We ran optB86b-vdW on platinum monobismuthide (PtBi) (space group Pmma, No. 51) and found that its magnetic moment is 0.0 μB/atom. We ran DFT (PBEsol) on Ta10NbPd (space group P4/mmm, No. 123) and found that its density is 16.04 g/cm³, its energy above competing phases is 7 meV/atom and its states at Fermi level is 0.97 per eV per atom. When Ca2VO4Cl (space group Pbcm) is calculated with r2SCAN meta-GGA, the formation energy is -3.1 eV/atom. When ZrRu2Si2 (space group Pbca, No. 61) (no spin) is calculated with r2SCAN meta-GGA, the volume is 15 Å³/atom. We ran r²SCAN+rVV10 on a neutral vacancy on the Te sublattice (V(Te)) in Ca9Bi2Te6 (space group P2_1/c, No. 14) (Te-rich) and found that its formation energy is 4.4 eV. We ran r2SCAN meta-GGA on Sr2VO3N (space group P21/c) and found that its computed band gap is 3.4 eV. We ran r2SCAN meta-GGA on a neutral vacancy on the N sublattice (V(N)) in HfNb3N6 (space group P2_1/m, No. 11) and found that its change of the net moment by a vacancy is 0.00 μB. We ran r2SCAN meta-GGA on Sc3Se4 (space group I4/mmm, No. 139) and found that its density is 4.74 g/cm³, its energy above competing phases is 55 meV/atom, its cohesive energy is 5.08 eV/atom and its states at Fermi level is 0.30 per eV per atom.